{"compound": "Mn2Co5Ga3", "space_group": "R-3m", "method": "r2SCAN", "states at the Fermi level [per eV per atom]": 0.45}